- missing oxygen atom in amorphous In-Ga-Zn oxide with In, Ga and Zn in the atomic ratio 2:1:2, structure 7, 161 atoms per cell: HISS + transition-state theory with r²SCAN prefactors (remark: a learned potential made the glass; not checked against measurements) common logarithm of the defect's diffusion coefficient in cm² s⁻¹, charge state +2, 100 °C -23.0, common logarithm of the defect's diffusion coefficient in cm² s⁻¹, charge state +2, 200 °C -18.1
- interstitial H in amorphous In-Ga-Zn oxide (In:Ga:Zn = 1:1:4), 156-atom sample no. 5: DD-PBE0 + transition-state theory with r²SCAN prefactors (remark: a learned potential made the glass; the activation energy is too high, to judge by measurements) common logarithm of the defect's diffusion coefficient in cm² s⁻¹, charge state +1, 100 °C -18.2, common logarithm of the defect's diffusion coefficient in cm² s⁻¹, charge state +1, 200 °C -14.4, common logarithm of the defect's diffusion coefficient in cm² s⁻¹, charge state +1, 300 °C -11.9, common logarithm of the defect's diffusion coefficient in cm² s⁻¹, charge state +1, 400 °C -10.2
- H_i in amorphous Ga₂O₃, structure 7, 180 atoms per cell: r²SCAN + transition-state theory (remark: a learned potential made the glass; the activation energy is too high, to judge by measurements) base-10 logarithm of the defect diffusivity in cm²/s at 100 °C, Fermi energy at the conduction band edge, with trapping at charge -1 -16.6, base-10 logarithm of the defect diffusivity in cm²/s at 200 °C, Fermi energy at the conduction band edge, with trapping at charge -1 -13.5, base-10 logarithm of the defect diffusivity in cm²/s at 300 °C, Fermi energy at the conduction band edge, with trapping at charge -1 -11.5
- hydrogen interstitial (H_i) in low-density amorphous InGaZnO₄, density 4.75 g/cc, structure 4, 168 atoms per cell: HSE06 (relaxed in HSE06) + transition-state theory with r²SCAN prefactors (remark: a learned potential made the glass; the activation energy is too high, to judge by measurements) base-10 logarithm of the defect diffusivity in cm²/s at 100 °C, Fermi energy at the conduction band edge, with trapping at charge -1 -16.0, base-10 logarithm of the defect diffusivity in cm²/s at 200 °C, Fermi energy at the conduction band edge, with trapping at charge -1 -13.0, base-10 logarithm of the defect diffusivity in cm²/s at 300 °C, Fermi energy at the conduction band edge, with trapping at charge -1 -11.0, base-10 logarithm of the defect diffusivity in cm²/s at 400 °C, Fermi energy at the conduction band edge, with trapping at charge -1 -9.7